Crystal & Symmetry & Case & Functional & Remark & Result \\
\hline
In$_{2}$O$_{3}$(111) (bixbyite, hydroxylated, bridging OH: 3.4 nm⁻²) & - & N atom (in NH2; bonded to 2 H, and to 2 In of the surface) of the adsorbed product of the step OH* + NH3 → NH2* + H2O, areal coverage of 0.56 per square nanometer & r²SCAN+rVV10 & the product may have lower forms & interatomic distance between bonded N and H atoms 1.02 Å; d$_{min}$(N_ads–In_surf) 2.29 Å; length of the longest bond from nitrogen to surface indium 2.31 Å; z coordinate relative to the highest non-hydrogen atom of the slab without adsorbate 0.2 Å \\
bare Si(100), with buckled dimers (p(2×2)) & - & Hf atom (bonded to 4 N, and to 2 Si of the surface) of intact adsorbed Hf(NEtMe)4, coverage 0.42 per nm² & HSE06 ΔSCF on r²SCAN+rVV10 geometries & its lab check passed, but had no case like this; its calibration, in a metal, may not carry over; less sure, as electrons probably drifted into a level that the hole pulls down; less sure for a transition metal in a compound & BE(Hf 4f7/2) relative to E$_{vac}$ of the surface prior to adsorption (single-line experimental calibration) 21.14 eV \\
bare TiN (100) substrate & - & surface Ti atom (bonded to H and 5 N; level with the adsorbate-free surface's top heavy atom) beside reacted BuPO3H2 (split into C4H10O3P (on Ti) and H (on Ti)), areal coverage of 0.56 per square nanometer & PBEsol ΔSCF on r²SCAN+rVV10 geometries & its lab check passed, but had no case like this; its calibration, in a metal, may not carry over; other products may be lower & Ti 2p3/2 BE (vs. E$_{F}$, one-point calibration to experiment) 454.87 eV \\
gaseous Ru(CO)4(py)⁺ & - & doublet, cation of: tetracarbonyl(pyridine)ruthenium & ωB97X-D3(BJ) & - & max. bond angle C-Ru-N 168 degrees \\
the reaction Ni(tmeda)Cl2* + Al(CH3)2* → Ni(tmeda)Cl* + Al(CH3)2Cl* on Ni(111) & - & tmeda: tetramethylethylenediamine & RPBE//rev-vdW-DF2 & the path may rise further; only an estimate, as no saddle converged & transition-state energy relative to the separately adsorbed reactants 0.02 eV \\
a-InGaZnO (In:Ga:Zn = 5:1:3) & - & Zn atom (bonded to 5 O; 3.47 Å from the defect) at an O vacancy holding one H (charge +1; as H on metal; the missing O was bonded to 2 In and 2 Zn; nearest metals Zn at 1.8 Å, In at 2.2 Å, In at 2.2 Å, Zn at 2.9 Å and Zn at 3.5 Å) & LAK on r²SCAN geometries & such values missed their lab check; a learned potential made the glass & ⁶⁷Zn C_Q -15.8 MHz \\
ZrBr$_{2}$* → ZrBr* + Br* step on Al-terminated D0₂₃-ZrAl$_{3}$(110) & - & - & r²SCAN+rVV10//rev-vdW-DF2 & the same calculation in rev-vdW-DF2 missed its lab check; the saddle has no imaginary mode on a rigid slab & E$_{TS}$ − E$_{IS}$, with the adsorbed reactant as initial state 0.68 eV \\
a-InGaZnO (In:Ga:Zn = 2:3:1) & - & O atom (bonded to 1 In and 3 Ga; to 1 In and 2 Ga without the defect; 3.44 Å from the defect) at interstitial H (charge -1; as a hydroxyl; nearest metals Zn at 2.3 Å, Zn at 2.4 Å, In at 2.6 Å, Ga at 2.6 Å and Ga at 2.7 Å) & r²SCAN & not checked against measurements; a learned potential made the glass; metals trap two of the electrons, and in HSE06 such forms are almost never as stable as charge +1; includes a lasting rearrangement of the glass; without the cell's charged background, about 0.2 eV higher per unit of positive charge; with the core hole its sign may differ & O 1s BE shift (initial state only) vs. mean O BE of the defect-free film 0.06 eV; O 1s binding energy shift in the initial-state approximation, relative to the same atom without the defect 0.31 eV \\
otherwise clean InP(111)A 2×2 surface & - & reaction CH3* + H* → CH4(g) (recombinative desorption) at two bonded surface atoms (In-CH3 and P-H), periodic surface cell, 1.80 nm² & rev-vdW-DF2//r²SCAN+rVV10 & r2SCAN+rVV10 missed its lab check on barriers; a higher saddle may lie on the way & forward reaction barrier, E$_{a}$,fwd 1.61 eV; backward barrier from the adsorbed products 2.13 eV \\
acid-assisted hydrolytic rupture of the Si–Br bond in Si(SiH$_{3}$)$_{3}$–Br (a cluster mimicking halogen-etched silicon) by the H$_{3}$O⁺ ion in aqueous media & - & associative attack at 1 molar etchant, with 2 more water molecules included explicitly & r²SCAN-D4/SMD//B3LYP-D4 & this method missed its lab check; no saddle was found, so a constrained structure stands in for it; probably too high, as the hydronium must stay beside the bond & ΔG of TS2 vs. separated reactants (Si–Br cleavage, 25 °C) 85.7 kJ/mol \\
initially bare rutile GeO2(110), after adsorbing 0.9 HBr per nm² & - & 1.07 nm² cell & r²SCAN+rVV10 & from a provisional projection; sensitive to the slab's thickness & ⟨ICOHP⟩ of intact O–Ge back bonds, before modification, surface O sites taking up 1 added H -7.64 eV; mean ICOHP of remaining oxygen–germanium back bonds after the modification at surface O attached to 1 added H -5.22 eV \\
hydrogen interstitial near the heterointerface of an amorphous La$_{2}$O$_{3}$ film on amorphous SiO$_{2}$ & - & 5.5 Å from interface 1 in a-La$_{2}$O$_{3}$, coordinated by 1 La and 1 O in the +2 charge state and by 4 La in the -1 charge state & TASK & one site in one model; shallow levels aren't counted; includes a wider rearrangement of the stack; its depth differs with its charge & stable defect charge at E$_{F}$ − E$_{V}$ = 0, with E$_{V}$ that of a-La$_{2}$O$_{3}$ 1 e; defect charge state with the Fermi level at the conduction band edge of amorphous La$_{2}$O$_{3}$ -1 e \\
amorphous SiO2 with 4.1 OH per nm² & - & band of the bend of OH bonded to Si (the lower in wavenumber of 2 such; 2 modes per cell) at the reacting site after the step O-H* + SiMe3(OMe) → O-SiMe2(OMe)* + CH4, 1.5 nm² cell & r²SCAN+rVV10 & one small patch, and a learned potential made the glass; the product may have lower forms & contribution of the assigned motion to the band 52 % \\
aqueous [Ge(C3H4O3)(OH)3]⁻ & - & trigonal bipyramidal, singlet, ligand bound by 1 alcohol O and 1 carboxyl O; ligand, in any protonation state: L-lactate & ωB97M-V/SMD//B3LYP-D4 with 12 explicit outer waters & - & total IAO charge on the outer water molecules -0.31 e \\
zinc selenide & - & Pt$_{\mathrm{Zn}}$ & DD-RSH-CAM & - & max. stable charge state q 1 e; lower limit of the stable charge states -2 e \\
wurtzite ZnO & P63mc & Pb on Zn's site, charge +1, spin 1/2, about C3v symmetry, nucleus: Zn with 4 O at 1.95 to 2.00 Å, 3.32 Å from the atom with the most spin, mean of 3 alike & DD-PBE0 on HSE06 geometries & the isotropic part lacks core polarization & a$_{iso}$(⁶⁷Zn) -2.07 MHz; Zn-67 anisotropic HFCC A$_{dip}$ (A∥ = A$_{iso}$ + 2A_dip) 0.23 MHz \\
uncoated NiAl(110) substrate & - & ordered monolayer of the amine C8H19N (R-NH2 → RNH2*, R = octyl) & rev-vdW-DF2 & not checked against measurements; a small difference, which magnifies errors & ΔE$_{rxn}$ per additional molecule for a coverage change from 3.46 to 4.33 nm⁻² (exothermic if negative) -1.2 eV \\
a-InGaZnO (In:Ga:Zn = 3:2:1) & - & Ga atom (bonded to 5 O; to 4 O without the defect; 3.94 Å from the defect) at an O vacancy (charge +2; the missing O was bonded to 3 In and 1 Ga; nearest metals In at 2.3 Å, In at 2.4 Å, Ga at 2.4 Å, In at 2.5 Å and Ga at 3.7 Å) & LAK on r²SCAN geometries & such values missed their lab check; a learned potential made the glass & ⁷¹Ga quadrupole coupling C_Q (eQV_zz/h) -7.7 MHz \\
SrF$_{2}$(111) & - & top Sr atom (originally bonded to 7 F) carrying 1 NMe2 (the surface has 1 F fewer), 1.29 nm^2 surface supercell & r²SCAN+rVV10 & - & net Bader charge on the Sr atom 1.69 e; total Bader charge of the ligands -0.81 e; Δz(Sr), outward positive 0.04 Å; minimum Sr-surface bond length 2.48 Å; CN of Sr to the surface (remaining bonds, excluding ligands) 6 \\
CuGaP$_{2}$S$_{6}$ (monolayer, CuInP$_{2}$S$_{6}$-type) & - & P up, relaxed from a polar starting geometry & LDA & not checked against measurements; another form is lower than the polar one & calculated VBM–CBM gap 1.63 eV \\
diffusion of the pair of substitutional S and a vacancy on Co sites along the Σ5 (310)[001] symmetric tilt grain boundary in fluorite CoSi2 & - & - & RPBE & not checked against measurements; the defect's lowest form includes an antisite, and might come apart; a path might leave an antisite behind; a lower path may exist & migration barrier E$_{m}$, [1$\bar{3}$0] direction 3.81 eV \\
HfF$_{3}$-NHHf(OH)$_{3}$ + H$_{2}$O$_{2}$ reaction (aq, Hf–N cleavage, O–O retained, cluster model of oxidized Hf nitride surface) & - & 3 extra explicit H2O, [etchant] = 1 M, incoming ligand coordinates to the metal first & PBE0-D3(BJ)/SMD//B3LYP-D4 & this method missed its lab check; the metal has fewer neighbors than in many solids, so may react far more easily than its film; the metal may hold too few waters; ωB97M-V's barriers on metals are below measured ones; forms with a further bridge, which can be much lower, were left out & ΔG‡ at 25 °C (maximum rise in G from the reactants or any prior minimum) 62.9 kJ/mol; log10 of the pseudo-first-order Eyring rate constant per bond in s⁻¹ at 25 °C and 1 mol/L etchant 1.8 \\
a free-standing (101) film of 6 cation layers cut from tetragonal (P42/nmc) ZrO2 & - & indexed on a 3.6 × 3.6 × 5.2 Å cell, with 2 H2O taken up on each face, doped with 2 La for Zr and 1 O vacancy per 45 Å² cell, dopants in the middle layers & r²SCAN+rVV10 & not checked against measurements; sensitive to the arrangement of H; the k-mesh can miss a band edge & ionisation energy on the higher-vacuum-level side 6.96 eV; ionisation energy on the lower-vacuum-level side 6.77 eV; electron affinity of the surface with the higher vacuum level 2.75 eV; electron affinity χ at the face with the lower vacuum level 2.56 eV; calculated VBM–CBM gap (counting any surface states) 4.21 eV \\
amorphous Ga-Zn oxide (Ga:Zn = 5:1) & - & Ga atom (bonded to 5 O at 1.87 to 2.18 Å), defect-free, quenched sample 5 & LAK on r²SCAN geometries & such values missed their lab check; a learned potential made the glass & ⁷¹Ga quadrupole coupling C_Q (eQV_zz/h) -20.2 MHz \\
diffusion of the interstitial N along the (114)[1-10] symmetric tilt grain boundary in C11b MoSi2 & - & - & r²SCAN & not checked against measurements & migration barrier E$_{m}$, [1$\bar{1}$0] direction 1.88 eV; migration barrier E$_{m}$, [22$\bar{1}$] direction 1.88 eV; excess migration barrier over bulk for the easiest direction 0.92 eV; migration barrier in the easiest direction minus the bulk's, plus the segregation energy -1.66 eV \\
bare diamond(100), with symmetric dimers (2×1) & - & Si atom (in C4H12NSi; bonded to N and 2 C, and to C of the surface) of reacted SiMe3(NMe2) (split into C4H12NSi (on C) and CH3 (on C)), coverage 0.99 per nm² & HSE06 ΔSCF on r²SCAN+rVV10 geometries & not checked against measurements; other products may be lower & Si 2p3/2 core-electron binding energy shift (ΔCEBE) from Si attached to N and 3 C in an isolated Me3SiNMe2 molecule 0.48 eV \\
reaction Mo(CH2CHCH2)Cp(CO)2* → Mo(CH2CHCH2)(CO)2* + (Cp)* on Mo(321) precovered with 1.8 (Cp) per nm² & - & cell cross-section 1.67 nm^2 & optB88-vdW//rev-vdW-DF2 & the same calculation in rev-vdW-DF2 missed its lab check on clean surfaces' barriers; an adsorbate's ring lies on the surface, and has nearly left its metal; it may split as it lands; the barrier may be far too high, as the path may not begin at the reactant's lowest pose; a lower path, on which other bonds change too, may exist; only an estimate, as no saddle converged & E$_{TS}$ − E$_{IS}$, with the adsorbed reactant as initial state 4.69 eV \\
a-InGaZnO (In:Ga:Zn = 5:1:6) & - & O atom (bonded to 2 In, 1 Ga and 1 Zn; 2.85 Å from the defect) at an O vacancy with one H 2.7 Å away (charge -1; as H on metal; the missing O was bonded to 1 In and 3 Zn; the metals nearest to the vacant site are Zn at 1.6 Å, Zn at 1.8 Å, In at 2.0 Å, Zn at 2.2 Å and Zn at 3.1 Å) & HSE06 on r²SCAN geometries & such values missed their lab check; a learned potential made the glass; it may ionize in a larger cell; metals trap two of the electrons, and in HSE06 such forms are almost never as stable as charge +1 & ¹⁷O quadrupolar coupling constant C_Q 1.76 MHz \\
reaction Sn(CH$_{3}$)$_{4}$(g) + Si$_{2}$H$_{6}$(g) → Sn(SiH$_{3}$)(CH$_{3}$)$_{3}$(g) + SiH$_{3}$CH$_{3}$(g) & - & - & ωB97M-V//ωB97X-D3(BJ) & not checked against measurements & enthalpy of reaction at 298 K -39.4 kJ/mol; Δ$_{r}$G(100 °C, 1 bar) -43.2 kJ/mol; Δ$_{r}$G(200 °C, 1 bar) -43.8 kJ/mol; Δ$_{r}$G(300 °C, 1 bar) -44.2 kJ/mol; Δ$_{r}$G(400 °C, 1 bar) -44.6 kJ/mol \\
CCF adsorbed on Ir(100) & - & - & rev-vdW-DF2 & this method missed its lab check & reaction energy to form it from the gases CH$_{4}$, HF and H$_{2}$ 2.60 eV \\
a-InGaZnO (In:Ga:Zn = 2:1:3) & - & In atom (bonded to 6 O; to 5 O without the defect; 3.06 Å from the defect) at an O vacancy (charge +2; the missing O was bonded to 2 In and 1 Zn; nearest metals Zn at 2.4 Å, Zn at 2.6 Å, In at 2.7 Å, In at 3.0 Å and In at 3.1 Å) & HSE06 on r²SCAN geometries & such values missed their lab check, which had only other elements; a learned potential made the glass & ¹¹⁵In quadrupolar coupling constant C_Q 401 MHz \\
aqueous cleavage of the Ge-Si bond of Ge(OH)2-Si on an edge of a ten-atom cage cut from silicon and capped with H, as on a (100) face, with Si elsewhere (a cluster model of SiGe) by OH⁻ & - & associative attack at 1 molar etchant, with 3 more water molecules included explicitly & r²SCAN-D4/SMD//B3LYP-D4 & this method missed its lab check; the change with temperature is unreliable; ωB97M-V's barriers for Ge and SiGe are far above those from measured etch rates & log10 of the pseudo-first-order Eyring rate constant per bond in s⁻¹ at 80 °C and 1 mol/L etchant 3.6 \\